crystal & space group & system & method & remark & energy of formation [eV] \\
\hline
Cd$_{7}$ZnSe$_{5}$Te$_{3}$ & P3m1, #156 & neutral tellurium vacancy (site 3 of 3), relative to the pure elements, supercell of 48 atoms & DFT-PBEsol & - & 2.09 \\
AgCuSnTe$_{3}$ & P2$_{1}$/m, #11 & neutral hydrogen in an interstitial position, relative to the pure elements, supercell of 24 atoms & hybrid DFT (HSE06) & doubtful: it includes the strain energy of another functional's geometry & -0.11 \\
Pb$_{7}$SnSe$_{8}$ & P$\bar{1}$, #2 & neutral lead vacancy (site 2 of 4), relative to the pure elements, supercell of 32 atoms & vdW-DF2 & doubtful: it includes the strain energy of another functional's geometry & 1.94 \\
La$_{3}$CdAlS$_{7}$ & P6$_{3}$, #173 & neutral cadmium self-interstitial, relative to the pure elements, supercell of 24 atoms & hybrid DFT (HSE06) & doubtful: it includes the strain energy of another functional's geometry & 3.01 \\
Ga$_{3}$AsSb$_{2}$ & Pmm2, #25 & neutral arsenic self-interstitial, relative to the pure elements, supercell of 24 atoms & r2SCAN+rVV10 & doubtful & 2.37 \\
BiSb$_{5}$Se$_{3}$Te$_{6}$ & P3m1, #156 & neutral selenium self-interstitial, relative to the pure elements, supercell of 45 atoms & rev-vdW-DF2 & - & 1.13 \\
Ca$_{4}$HfNb$_{3}$N$_{8}$ & R$\bar{3}$m, #166 & neutral calcium vacancy (site 1 of 2), relative to the pure elements, supercell of 32 atoms & mBEEF & doubtful: it includes the strain energy of another functional's geometry & 2.08 \\
WMo3Se5Te3 & Pm & neutral Se-on-Te antisite (site 3 of 3), 24-atom cell, from the pure elements & DFT-PBEsol & doubtful: it includes the strain energy of another functional's geometry & -0.59 \\